Simulation summary

bixbyite In2O3 (Ia-3), interstitial H next to interstitial O, charge -1, C3 symmetry, local vibrational mode: the 2nd highest of 5, a bend or wag of H across its bond to O, 2-fold degenerate by RPBE at r2SCAN's lattice => ω_harm 850 1/cm
Mn single atom on free-standing 1L h-BN with a four-atom vacancy cluster (one N plus three neighbours) terminated by 6 H, one per rim atom by r2SCAN+rVV10 (remark: this method missed its lab check) => binding strength at the deepest site, measured from the isolated atom (positive if bound) 0.23 eV, saddle-point energy for passing through, measured from the free-atom limit 0.87 eV, energy at the most stable site relative to bulk Mn 3.22 eV, transition-state energy for passing through the sheet, relative to bulk Mn 4.33 eV, energy at the global minimum site vs. adatom on the pristine sheet -0.07 eV, saddle-point energy for permeation through the sheet, relative to an adatom on the pristine sheet 1.04 eV
ZB indium phosphide, Mo interstitial (Moᵢ) by DD-RSH-CAM => nearest-neighbor Mo-P distance (charge state +3) 2.44 Å, nearest-neighbor Mo-P distance (charge state +2) 2.49 Å
CsCl-type NiAl(110) / about 10 Å of melt-quenched Ti2ON / CsCl-type NiAl(110) junction, lowest-energy structure of 3 small-cell samples, stack written from bottom to top, close-packed directions parallel by DFT-PBEsol (remark: the same calculation in r2SCAN missed its lab check; a learned potential made the glass) => lowest unrelaxed work of separation among the cuts 3.07 J/m², relaxed W_sep at the weakest rigid cut 2.45 J/m², rigid work of separation (between the lower NiAl and the Ti2ON) 3.05 J/m², rigid work of separation (between the Ti2ON and the upper NiAl) 3.07 J/m²
α-cristobalite SiO₂(101) slab bearing 4.9 single silanols (≡Si-OH) per square nanometer of surface, band of the symmetric C-H stretch of CH3 bonded to Si (2 modes per cell) at the reacting site after the step O-H* + SiMe2(NMe2)2 → O-SiMe2(NMe2)* + HNMe2, 1.6 nm² supercell by r2SCAN+rVV10 (remark: such values missed their lab check in r2SCAN+rVV10; the product may have lower forms) => harmonic freq. (intensity-weighted avg.) 3015 1/cm, Morse-estimated fundamental ν01 2887 1/cm, harmonic frequency of the deuterated isotopologue (D replacing H) 2167 1/cm
bare Ru(0001), band of the Al-Cl stretch of Cl bonded to Al (one mode per cell) at the reacting site after the step AlCl3 → AlCl2* + Cl*, 1.0 nm² cell by r2SCAN+rVV10 (remark: the product may have lower forms) => average length of the stretching bonds 2.098 Å, axial component of the bond's Cartesian interatomic force constant 14.3 eV/Å²
one In atom on a suspended 1H-MoS₂ monolayer having a single upper-face S vacancy, with 4% biaxial tensile strain, adsorption site on approach from below by r2SCAN+rVV10 => QTAIM charge of In 0.72 e, Hirshfeld magnetic moment of In 0.00 Bohr magnetons, total spin moment M_tot 1 Bohr magnetons, closest In–S distance 2.83 Å, closest In–Mo distance 3.56 Å
gas-phase abstraction Ru(EtCp)(dmpd) + H → Ru(CH3C(CH2)CHC(CH2)CH2)(EtCp) + H2, dmpd: 2,4-dimethylpentadienyl by transition-state theory with Eckart tunneling on PW6B95-D3(BJ)//ωB97X-D3(BJ) (remark: not checked against measurements) => log10 rate constant (cm3 molecule-1 s-1, 100 °C, high-P limit) -12.9, log10 rate constant (cm3 molecule-1 s-1, 200 °C, high-P limit) -12.5, log10 rate constant (cm3 molecule-1 s-1, 300 °C, high-P limit) -12.2, log10 rate constant (cm3 molecule-1 s-1, 400 °C, high-P limit) -11.9